Calculated properties

tetragonal Cu2InGaSe4 (I-4), Ge_Ga, 1-in-4 replacement
functional: PBE
substitutional energy: 1.3 eV

monoclinic Ti3NbSi8 (Cm), Mn_Ti (site 1 of 2), 1-in-6 replacement
functional: PBE
substitutional energy: 1.9 eV